Calculated properties

Task: estimate the DD-RSH-CAM result for tantalum-site erbium in ferroelectric lithium tantalate [R3c] (remark: 4f levels left out).
Answer: (2-/1-) defect level above the top of the valence band 2.14 eV and (2-/1-) defect level below the bottom of the conduction band 4.41 eV

Task: estimate the ωB97M-V/SMD//B3LYP-D4 result for the second transition state in the aqueous cleavage of the Si-Si bond of SiH3-SiH3 (a cluster model of silicon) by HF (6 further explicit waters, etchant at 1 mol/L, associative path; at this point: Si-Si breaks and 2 H transfers).
Answer: WBI(Si–Si_leaving) 0.11, IAO partial charge of the central Si 1.03 e and IAO charge on the leaving Si -0.09 e

Q: What does TASK give for hydrogen interstitial near the interface between orthorhombic HfO2(100) and amorphous Al2O3 (6.3 Å deep on the o-HfO2 side of interface 2, +1 charge state bonded to 1 O, -1 charge state bonded to 2 Hf) (remark: one site in one model; shallow levels aren't counted; its depth differs with its charge)?
A: The stable charge state with the Fermi level at the VBM of orthorhombic HfO2 is 1 e and the favoured charge state with the Fermi level at the conduction band edge of orthorhombic HfO2 is -1 e.

Task: estimate the ωB97M-V/C-PCM//B3LYP-D4 result for Si-H bond cleavage in SiH(SiH3)2-H (Si cluster model) by aqueous HF (2 additional explicit H₂O, etchant at 1 mol L⁻¹, associative reaction path) (remark: this method missed its lab check; in ωB97M-V/SMD it lies below a neighboring minimum, so is no barrier from that side).
Answer: ΔG‡ of TS2 (Si–H scission with H transfer, 25 °C) measured from the separated reactants 130.3 kJ mol⁻¹

Q: What does PBEsol on HSE06 geometries give for the aluminum-hafnium pair (Al_{Ge}–Hf_{Ge}) in alpha-quartz germanium dioxide [P3_121] (charge 0, spin 1/2, about C1 symmetry, nucleus: O with 1 Ge at 1.74 Å and 1 Al at 1.75 Å, 2.46 Å from the atom with the most spin) (remark: HSE06, which gave the structure, may spread the hole too far)?
A: The isotropic hyperfine interaction with the oxygen-17 nucleus is -16.4 MHz, the anisotropic ¹⁷O hyperfine coupling constant b (A∥ = a + 2b) is -46.3 MHz and the site spin magnetisation (Voronoi-cell integration) is 0.299 electrons.

Task: estimate the LAK on r²SCAN geometries result for a Ga atom (bonded to 5 O; 2.88 Å from the defect) at interstitial H (charge +1; as a hydroxyl; nearest metals Zn at 2.3 Å, Ga at 2.3 Å, Zn at 2.8 Å, Ga at 2.9 Å and Ga at 3.0 Å) in amorphous oxide with a metal composition of In:Ga:Zn = 1:3:2 (remark: such values missed their lab check; a learned potential made the glass; includes a lasting rearrangement of the glass).
Answer: C_Q (e²qQ/h) of ⁷¹Ga -12.6 MHz

Q: What does HISS give for O interstitial near the amorphous HfO2/amorphous In3GaZn2O8 interface (1.4 Å into amorphous HfO2 from interface 2, bonded to 2 Hf + 1 O at charge 0 and to 2 Hf + 1 Zn at charge -2) (remark: one site in one model; one charge is only metastable; the defect moves or rebonds away from this site; not converged with the cell's size; the same calculation in HSE06 missed its lab check)?
A: The (0/-1) charge transition level above the VBM of amorphous In3GaZn2O8 is 3.41 eV.

Q: What does PBEsol on HSE06 geometries give for silicon-site chromium in 3C-silicon carbide (3C polytype, charge +1, spin 1/2, about D2d symmetry, nucleus: Si with 4 C at 1.88 to 1.89 Å, 4.36 Å from the atom with the most spin, mean of 4 alike)?
A: The site spin magnetisation (Voronoi-cell integration) is 0.000 electrons.

Task: estimate the PBEsol ΔSCF on HSE06 geometries result for a Si atom (bonded to 4 N at 1.72 to 1.78 Å; 2.7 Å from the defect's centre; 3.8 Å into the amorphous Si3N4 from the interface) at an N vacancy (charge +1; 1.6 Å into the amorphous Si3N4 from the interface) in a stack of Si3N4 layer on the (001) surface of silicon (remark: atoms' shifts narrowly missed their lab check; one small model of the interface; the frozen core made Si's shifts 12% too large in test molecules).
Answer: Si 2p core-level shift relative to the same atom in the defect-free structure 0.49 eV, initial-state part of the defect-induced Si 2p BE shift (same atom, with vs. without the defect) 0.55 eV and core-hole screening contribution to the Si 2p shift with respect to the same atom in the absence of the defect -0.06 eV

Task: estimate the rev-vdW-DF2 result for SiI2OH adsorbed on Si-terminated Mo5Si3(110) (remark: some starts fell apart, so it may be short-lived).
Answer: q_ads (Bader) -0.36 e, work function change upon adsorption at one adsorbate per 1.01 nm² 0.14 eV and upper end of the adsorbate's harmonic vibrational spectrum 3579 1/cm

Task: estimate the r²SCAN result for the aluminum-hafnium pair (Al_{Y}–Hf_{Y}) in C-type yttrium oxide (lowest-energy structure taken separately for each charge) (remark: the supercell may bias an open shell's anisotropy; unreliable, as a carrier is only weakly bound; not checked against measurements).
Answer: biaxial strain coefficient of the defect formation energy ((001) plane, tensile positive), lowest value over all orientations, charge state 0 119 meV/%, (dE_f/dε_∥)_max over orientations, (001) biaxial strain, tension positive, q = 0 147 meV/%, strain derivative of the defect formation energy for uniaxial stress along [110] (tensile strain positive), charge state 0, minimum over defect orientations -15 meV/% and strain sensitivity of the defect formation energy under [110] uniaxial tensile stress, signed maximum over orientations (q = 0) 111 meV/%

Task: estimate the r²SCAN+rVV10 on rescaled r²SCAN geometries result for iodine in an interstitial position in TiAl3 (titanium trialuminide) [I4/mmm] (I on the Al site with the host atom pushed off it, p(HI) = p(H2) = 1 bar, assuming no compound formation) (remark: not checked against measurements; the lowest interstitial has a host atom off its site, which may take a high barrier to reach; a lower, broken-up form of the interstitial isn't counted).
Answer: log10 of the iodine solubility (atoms per host atom) at 100 °C -73.2, log10 of the iodine solubility (atoms per host atom) at 400 °C -42.9 and log10 of the iodine solubility (atoms per host atom) at 800 °C -28.8

Task: estimate the r²SCAN result for an O atom (neighbours Zn at 2.00 Å (which has 4 O), In at 2.12 Å (5 O), In at 2.17 Å (5 O), In at 2.42 Å (6 O); 2.68 Å from the defect) at an O vacancy (charge +2; the missing O was bonded to 2 In and 2 Zn; nearest metals Zn at 2.2 Å, Zn at 2.7 Å, In at 2.8 Å, In at 3.0 Å and Zn at 3.1 Å) in amorphous In-Zn mixed oxide with a molar In-to-Zn ratio of 1:2 (remark: not checked against measurements; a learned potential made the glass; without the cell's charged background, about 0.2 eV higher per unit of positive charge; with the core hole its sign may differ).
Answer: initial-state chemical shift of the O 1s binding energy from its mean in the defect-free film 0.08 eV and ΔEB(O 1s, initial state) with respect to the same site in the defect-free cell 0.56 eV

Q: What does HSE06-D3(BJ)//r²SCAN+rVV10 with a CCSD(T) cluster correction give for the etch step (*O)2SiF2 + HF(g) + H2O(g) → (*O)SiF3 + *OH + H2O(g) (HF breaking the Si-O back bond, with H2O as the proton's relay; once the site has reacted with 1 HF) on α-cristobalite SiO2 (101) slab, NH2 coverage 4.9 nm⁻² (simulation cell of 1.63 nm²) (remark: not checked against measurements; a better way to the gas may need less; the surface is metastable, as it has a lower form)?
A: The desorption energy of the gas-phase product is 0.58 eV.

Task: estimate the HSE06+D3(BJ)//r²SCAN+rVV10 result for a single Au adatom on monolayer 1T-SnS2 (remark: the same calculation in r2SCAN+rVV10 missed its lab check on metal adatoms; may depend on the cell and k-mesh).
Answer: adatom adsorption energy, E_ads = E(slab+atom) − E(slab) − E(atom) -1.601 eV

Q: What does RPBE//rev-vdW-DF2 give for the reaction Ir(EtCp)(cod)* → Ir(cod)* + (EtCp)* on Ir(211) (cod: 1,5-cyclooctadiene) (remark: an adsorbate's ring lies on the surface, and has nearly left its metal)?
A: The activation barrier relative to the adsorbed reactant is 0.15 eV.

Task: estimate the HSE06 ΔSCF on r²SCAN geometries result for the bismuth-gallium pair (Bi_{Ge}–Ga_{Ge}) in diamond-cubic germanium [Fd-3m] (at the measured lattice, charge 0, atom: Ga with 3 Ge at 2.40 Å and 1 Bi at 2.68 Å, part of the defect) (remark: such values missed their lab check, which had only other elements; one k-point can split like atoms by about 0.3 eV).
Answer: ΔEB(Ga 2p) relative to Ga_Ge (q = -1) 0.47 eV

Task: estimate the vdW-DF2 result for NF3 adsorbed on bare Ta(110) (coverage 0.81 per nm², reacted: split into N (on Ta) and 3 × F (on Ta), 3 F-N bonds opened) (remark: the same calculation in r2SCAN+rVV10 missed its lab check; other products may be lower).
Answer: energy change on reactive adsorption of the gas-phase molecule (negative if exothermic) -15.23 eV

Q: What does harmonic transition-state theory on optB88-vdW//rev-vdW-DF2 give for the reaction HCOOH* → HCO* + OH* on Ru(0001) precovered with 3.1 Me-amd per nm² (1.59 nm² cell, Me-amd: N,N'-dimethylacetamidinate) (remark: the same calculation in rev-vdW-DF2 missed its lab check on clean surfaces' barriers)?
A: The log10 of the rate constant of the forward reaction in s⁻¹ at 200 °C is 6.0, the log10 of the rate constant of the forward reaction in s⁻¹ at 300 °C is 6.9 and the log10 of the rate constant of the forward reaction in s⁻¹ at 400 °C is 7.6.

Task: estimate the HSE06 ΔSCF on r²SCAN geometries result for a Zn atom (with a share of the trapped electrons; neighbours O at 2.00, 2.01 and 2.13 Å; nearest metal Ga at 2.45 Å; 1.63 Å from the defect) at an O vacancy (charge 0; the missing O was bonded to 2 In, 1 Ga and 1 Zn; nearest metals Zn at 1.6 Å, Ga at 1.7 Å, In at 2.4 Å, In at 2.6 Å and In at 3.5 Å) in amorphous oxide with a metal composition of In:Ga:Zn = 2:3:1 (remark: not checked against measurements; a learned potential made the glass).
Answer: Zn 2p XPS binding energy shift vs. the mean over Zn atoms in the defect-free film 0.14 eV

Task: estimate the DD-PBE0 on HSE06 geometries result for silicon-site palladium in beta-silicon nitride [P6_3/m] (charge -1, spin 3/2, about Cs symmetry, nucleus: Si with 4 N at 1.68 to 1.75 Å, 2.96 Å from the atom with the most spin) (remark: the ground state is unsure; the isotropic part lacks core polarization).
Answer: ²⁹Si isotropic hyperfine coupling constant 2.14 MHz and anisotropic HF interaction constant b for ²⁹Si (defined by A∥ = a + 2b) 0.40 MHz

Task: estimate the ωB97X-D3(BJ) result for the precursor complex for gas-phase protolysis, WOF4 + CH3CH(CH3)OH → WO(CH3CH(CH3)O)F3 + HF (multiplicity = 1).
Answer: ΔS with respect to the free reactants at 298 K and 1 bar -159.7 J/(mol K) and sum of Hirshfeld charges on the atoms of the first reactant -0.23 e

Q: What does r²SCAN+rVV10 on r²SCAN geometries give for interstitial La in amorphous Si4O5N2 (EF − E_VBM = Eg/2) (remark: not checked against measurements; a learned potential made the glass)?
A: The lowest-energy charge state is 1 e.

Q: What does r²SCAN molecular dynamics give for the Si recoil in Si2N2O (disilicon dinitride oxide) (sinoite-type lattice with c < b < a, bonded to 3 N, 1 O, 200-atom cell at 0 K, recoil direction about 3° from [-100] and 15° from a bond to a neighbour, its line 0.2 Å off the Si atom 3.1 Å ahead)?
A: The maximum excursion d_max of the primary knock-on atom (PKA) following a recoil of 11.9 eV is 0.64 angstrom, the maximum excursion d_max of the primary knock-on atom (PKA) following a recoil of 17.2 eV is 0.79 angstrom, the maximum excursion d_max of the primary knock-on atom (PKA) following a recoil of 20.6 eV is 1.14 angstrom, the maximum excursion d_max of the primary knock-on atom (PKA) following a recoil of 24.8 eV is 1.18 angstrom, the maximum excursion d_max of the primary knock-on atom (PKA) following a recoil of 27.1 eV is 1.16 angstrom and the maximum excursion d_max of the primary knock-on atom (PKA) following a recoil of 29.7 eV is 1.29 angstrom.